Formula	Space group	Theory	Result
orthorhombic PtBr₂Cl₂	Cmmm, No. 65	HSE	calculated direct band gap 1.82 eV; calculated Eg (with SOC) 1.60 eV; calculated Eg^dir (with SOC) 1.83 eV
orthorhombic CsNaP₃	Fmmm, No. 69	HSE	calculated direct band gap 1.13 eV; calculated Eg (with SOC) 0.57 eV
orthorhombic RbHg₂F₅	Cmcm, No. 63	HSE	calculated direct band gap 3.20 eV; calculated Eg (with SOC) 2.97 eV; calculated Eg^dir (with SOC) 3.10 eV
KTP-type TlTiO(PO₄)	-	r²SCAN	calculated direct band gap 3.04 eV; calculated Eg (with SOC) 3.00 eV